First-principles data

r2SCAN ΔSCF on r2SCAN+rVV10 geometries predicts that a surface Ti atom (bonded to 7 Si, and to F and 2 C of the adsorbate; 0.2 Å above the adsorbate-free surface's top heavy atom) beside reacted hexafluorobutadiene (split into C4F3 (on Si and Ti) and 3 × F (on Ti)) on bare (001) surface of C54-TiSi₂ (surface coverage 0.64 nm⁻²) (remark: its lab check passed, but had no case like this; the thin slab distorts; the surface is metastable, as it has a lower form; other products may be lower) has an EB(Ti 2p3/2) − EB(substrate Ti 2p3/2) of 1.17 eV, a Ti 2p3/2 XPS shift due to initial-state effects, measured from the substrate's own peak of 1.45 eV and a final-state contribution to the Ti 2p3/2 core-level shift relative to the substrate peak of -0.28 eV. r2SCAN+rVV10 gives (3-aminopropyl)triethoxysilane adsorbed on hydroxylated monoclinic HfO2(-111), with 2.3 terminal OH and 2.3 bridging OH per nm² (coverage 0.76 per nm², intact) (remark: partly dissociated, with a bond stretched by over 18%; a bond of the surface opens) a surface preparation energy (distortion to the adsorption geometry) of 1.86 eV, an adsorbate strain energy (distortion/interaction analysis) of 4.24 eV, an E_int between the deformed adsorbate and surface of -8.93 eV and a ΔEc,nl on adsorption (nonlocal dispersion term) of -1.05 eV. PBEsol on r2SCAN+rVV10 geometries gives free-standing TiO₂(001) (α-PbO₂-type parent phase, Pbcn, No. 60, thickness of 7 cation layers) (indices based on a 4.5 × 5.5 × 4.9 Å unit cell, bare surfaces) (remark: not checked against measurements; these methods wrongly put other TiO2 phases below rutile) an energy with the rutile-structured bulk (P42/mnm) taken as zero of 246.2 meV per cation and a bulk transformation energy from rutile (P42/mnm) to the polymorph from which the slab was cut of -23.0 meV per cation. rev-vdW-DF2 gives the band of the bend of OH bonded to three Al (the higher in wavenumber of 2 such; one mode per cell) on amorphous Al2O3 with 7.2 OH per nm² (1.1 nm² cell) (remark: such values missed their lab check in r2SCAN+rVV10; one small patch, and a learned potential made the glass) an ω_harm of 1366 cm^-1. r2SCAN meta-GGA predicts that the titanium nitride TiN (space group Fm-3m, no. 225) has a Bader charge of Ti (on the site beside 6 N) of 1.82 e and a Bader charge of N (on the site beside 6 Ti) of -1.82 e. binary-encounter-Bethe (BEB) theory on Hartree-Fock orbitals with an ωB97M-V threshold predicts that gaseous Mo(PhEt)(CO)3 (name: tricarbonyl(ethylbenzene)molybdenum) (remark: not checked against measurements; Hartree-Fock's electronic state may differ from DFT's) has a σ_ion (total, electron impact, 50 eV) of 28.0 Å², a σ_ion (total, electron impact, 70 eV) of 30.2 Å², a σ_ion (total, electron impact, 100 eV) of 30.0 Å², a σ_ion (total, electron impact, 200 eV) of 24.4 Å², a σ_ion (total, electron impact, 500 eV) of 14.6 Å² and a σ_ion (total, electron impact, 1000 eV) of 8.96 Å². optB88-vdW//rev-vdW-DF2 predicts that the reaction Ru(MeCp)2(g) + 31 O3(g) → Ru(s) + 12 CO2(g) + 31 O2(g) + 7 H2O(g) (remark: this method missed its lab check, putting depositions too far uphill) has a ZPE-uncorrected reaction energy (electronic energies only) of -106.63 eV, a Gibbs reaction energy at 200 °C, all gases at 1 bar each of -118.53 eV, a Gibbs reaction energy at 300 °C, all gases at 1 bar each of -121.14 eV and a Gibbs reaction energy at 400 °C, all gases at 1 bar each of -123.67 eV. r2SCAN meta-GGA predicts that an O atom (bonded to 1 In and 2 Ga; to 2 In and 2 Ga without the defect; 2.94 Å from the defect) at an O vacancy (charge +2; the missing O was bonded to 2 In and 1 Ga; nearest metals In at 2.5 Å, In at 2.6 Å, Ga at 2.9 Å, Ga at 3.1 Å and In at 3.5 Å) in amorphous In-Ga oxide (In:Ga = 3:1) (remark: such values missed their lab check; a learned potential made the glass) has an electric quadrupole coupling constant C_Q of the O-17 nucleus of 5.55 MHz and a η (EFG) of 0.85. transition-state theory on rev-vdW-DF2//r2SCAN+rVV10 predicts that the reaction O-H* + HfCpCl3 → O-Hf(C5H5)Cl2* + HCl (HfCpCl3 = trichloro(cyclopentadienyl)hafnium) at a full inhibitor layer of acetic acid (bound by AcOH + OH* → C2H3O2* + H2O; 3.4 per nm²) on a-SiO₂ slab with 4.1 surface OH per nm² (in-plane cell area 1.45 nm², pressure of the gas 10 Pa) (remark: not checked against measurements; an unconfirmed saddle; one patch of a glass that a learned potential made; the separated products may be too high; the slab has a lower form; with estimated vibrations) has a log₁₀ of the net reaction rate per surface site (s⁻¹) at 150 °C, side reactions ignored of -12.0, a log₁₀ of the net reaction rate per surface site (s⁻¹) at 250 °C, side reactions ignored of -10.2 and a log₁₀ of the net reaction rate per surface site (s⁻¹) at 350 °C, side reactions ignored of -8.9. r2SCAN meta-GGA gives the Σ21 (4-21)[11-2] symmetric tilt grain boundary in bcc Ta a distance from the centre of the largest interstitial void to the nearest atomic nucleus of 2.29 angstrom. LC-ωPBE-D3(BJ)/SMD//B3LYP-D4 with no outer waters predicts that the aqueous conversion of [CrF2(OH)2(H2O)2]⁻ (octahedral, quartet) to [CrF2(OH)2(H2O)]⁻ (square pyramidal, quartet) (H₂O(l) used to balance the equation) (remark: not checked against measurements) has a standard Gibbs energy change at 25 °C of 23.1 kJ/mol. r2SCAN meta-GGA predicts that a Ga atom (bonded to 4 O; 2.19 Å from the defect) at interstitial H (charge -1; as a hydroxyl; nearest metals Ga at 2.2 Å, In at 2.6 Å, In at 2.6 Å, Zn at 2.9 Å and In at 3.4 Å) in melt-quenched amorphous InGaZnO₄ (quench rate 270 K/ps) (remark: such values missed their lab check; a learned potential made the glass; it may ionize in a larger cell; metals trap two of the electrons, and in HSE06 such forms are almost never as stable as charge +1; the sign means little, as η is near 1) has a C_Q (e²qQ/h) of ⁷¹Ga of -21.8 MHz and a η (EFG) of 0.91.